DFT results

vdW-DF gives Hf2CrSi2 (space group C2/m, #12) (ferromagnetic) an electronic density of states near the Fermi level (within about 0.4 eV) of 0.652 states/eV per atom, a DOS spin polarization near EF of 5.65 % and a largest atomic spin magnetic moment of 1.134 μB.
HSE12s predicts that Pt5Cu7 (space group Cmmm, #65) has an electronic density of states near the Fermi level (within about 0.4 eV) of 0.432 states/eV per atom.
AM05 predicts that Sn8GePb7 (space group P-4, #81) (pressure: 1 GPa) has an electronic density of states near the Fermi level (within about 0.4 eV) of 0.176 states/eV per atom.
optB88-vdW predicts that Zr10MoW (space group P-1, #2) has an electronic density of states near the Fermi level (within about 0.4 eV) of 1.353 states/eV per atom.
optB88-vdW predicts that Hf6Co4Cu5Au (space group Amm2, #38) has an electronic density of states near the Fermi level (within about 0.4 eV) of 0.718 states/eV per atom.
PBEsol predicts that Ta2Sn2S6TeSe (space group Cm) has an electronic density of states near the Fermi level (within about 0.4 eV) of 0.313 states/eV per atom.
LDA gives Ti5CuNi2 (space group P42/mmc) an electronic density of states near the Fermi level (within about 0.4 eV) of 1.526 states/eV per atom.
r2SCAN+D3(BJ) predicts that Zr4S5Te3 (space group Pm, #6) has an electronic density of states near the Fermi level (within about 0.4 eV) of 0.150 states/eV per atom.